Calculated properties

Calculations on a single P adatom on Pd(100) with GGA-PBEsol (remark: not checked against measurements) yield an adsorption energy relative to the free atom (negative = bound) of -6.965 eV. Calculations on a F(O)-Ti(Hf) pair in monoclinic HfO2 in P2_1/c, monoclinic (charge -1, spin 1, on the O site with 3 Hf at a mean 2.08 Å, about C1 symmetry, nucleus: Ti with 6 O at 2.13 to 2.34 Å and 1 F at 2.22 Å, part of the defect and with the most spin) with PBEsol on HSE06 geometries (remark: transition-metal guests' couplings missed their lab check; much of the isotropic part may be the PAW potential's error; the orbital term is left out, and may be large) yield a ⁴⁷Ti isotropic hyperfine coupling constant of 30.1 MHz.